Computed values

Crystal & Space group & Method & Shear modulus [GPa] & Young's modulus of elasticity [GPa] & Poisson ratio & Crystallographic density Dx [g/cm³] & Incompressibility K [GPa] & Universal anisotropy index A^U & expt. \\
\hline
langasite-type SnGa5La3O14 & - & DFT-r2SCAN & 47.3 & 127 & 0.35 & 6.00 & 137 & 0.40 & - \\
TlK5Br6 & #12 & r2SCAN+rVV10 & 8.7 & 22.6 & 0.30 & 3.46 & 18.4 & 3.5 & - \\
Al6Fe6La & #71 & DFT-r2SCAN & 77.3 & 188 & 0.22 & 5.50 & 111 & 0.50 & - \\
CaNbIr2Al & I-4m2 & DFT-r2SCAN & 36.0 & 99.8 & 0.39 & 9.39 & 144 & 0.69 & - \\
CrIn2SrF8 & #2 & r2SCAN+U & 23.4 & 58.8 & 0.26 & 4.79 & 31.0 & 2.6 & - \\
ZnBaB2O5 & #5 & DFT-r2SCAN & 24.9 & 65.8 & 0.32 & 4.27 & 55.0 & 2.7 & - \\
In2Zr9Hf & #123 & DFT-r2SCAN & 49.0 & 126 & 0.29 & 7.50 & 97.9 & 1.0 & - \\
Zn2Ni21B20 & #139 & DFT-r2SCAN & 102 & 270 & 0.32 & 7.28 & 255 & 0.09 & - \\
Ca2SiB2O7 & P-421m & DFT-r2SCAN & 94.3 & 235 & 0.25 & 3.31 & 154 & 0.15 & - \\
Gd(SO4)F & Pnma & DFT-r2SCAN & 39.0 & 104 & 0.33 & 4.72 & 103 & 3.6 & - \\
LiLaC2O6 & #15 & DFT-r2SCAN & 36.7 & 97.8 & 0.33 & 3.90 & 93.5 & 0.93 & - \\
dravite tourmaline NaMg3Al6Si6O31B3H4 & - & DFT-r2SCAN & 81.3 & 201 & 0.24 & 3.01 & 120 & 0.67 & density 3.004 g/cm³ (dravite (tourmaline), 298 K, X-ray diffraction) \\
FeInB2O6 & #148 & r2SCAN+U & 88.5 & 229 & 0.29 & 4.91 & 178 & 0.61 & - \\
CuIrHfSc & #216 & DFT-r2SCAN & 54.3 & 146 & 0.35 & 11.7 & 158 & 0.48 & - \\
Sn2BaS3 & #11 & r2SCAN+rVV10 & 21.8 & 54.2 & 0.24 & 4.84 & 35.0 & 0.40 & Sn2BaS3 (β, orthorhombic): density 4.819 g/cm³ (powder, experimental, below X-ray density) \\
Ba2AgAuAs2 & P-6m2 & r2SCAN+rVV10 & 35.1 & 87.4 & 0.25 & 7.44 & 55.2 & 0.22 & - \\